DFT results

Q: What does rVV10 give for trigonal TiMo2S5Se [P3m1]?
A: The bulk modulus is 53 GPa.

Task: estimate the HSE06 result for Cu4TiTe4 [I-42m] (at 2 GPa).
Answer: calculated band gap 1.56 eV

Task: estimate the rVV10 result for monoclinic Pb4SSeTe2 [Pm].
Answer: volume 33.3 Å³ per atom

Task: estimate the rVV10 result for rhombohedral Sc2SSe2 [R-3m].
Answer: hole mass (harmonic mean over directions) 0.714 m_e, shear modulus (Hill average) 22.26 GPa, Young's modulus (Hill average) 56.21 GPa, elastic constant C11 104.6 GPa and elastic constant C12 28.38 GPa

Task: estimate the MS-PBEl result for tetragonal CaAgMgSi2 [I-4m2].
Answer: energy of formation -0.31 eV per atom

Q: What does r2SCAN+SOC give for orthorhombic Ti3Ir [Cmcm]?
A: The calculated band gap is 0.00 eV.
As measured, Ti3Ir (A15, Pm-3n) has a band gap of 0 eV (a metal, no gap).

Task: estimate the PET-OMAD-S (machine-learned potential) result for rhombohedral CaPbSSe [R3m].
Answer: volume 25.6 Å³ per atom

Q: What does GFN1-xTB (tight binding) give for orthorhombic Ga5P4Sb [Imm2] ((100)-plane biaxial strain: +1%) (remark: without LO-TO splitting)?
A: The top optical phonon is 326 cm⁻¹.

Task: estimate the PBEsol+DMFT result for cubic MnAl [Pm-3m] (biaxially strained by +1.6% in the (110) plane, cell otherwise fixed).
Answer: largest lasting moment of a d shell in the paramagnet 2.657 μB and largest instantaneous moment of a d shell 3.027 μB

Task: estimate the r2SCAN result for trigonal Sc3Zn2Ga [P-3m1] ((0001)-plane biaxial strain: -1.6%).
Answer: lattice constant a 4.636 Å, lattice constant c 5.812 Å, density 5.148 g/cm³, mean distance to the nearest neighbour 2.828 Å, shortest distance from Zn to its first shell of neighbours 2.819 Å and longest distance from Zn to its first shell of neighbours 3.353 Å

Task: estimate the HISS result for orthorhombic TiRh5 [Cmmm] (+2% [001] uniaxial strain, lateral dimensions fixed).
Answer: calculated band gap 0.00 eV

Q: What does HSE06 give for cubic Mg2AuIn [Fm-3m] (remark: doubtful)?
A: The mean Fermi velocity is 14.90 10⁵ m/s.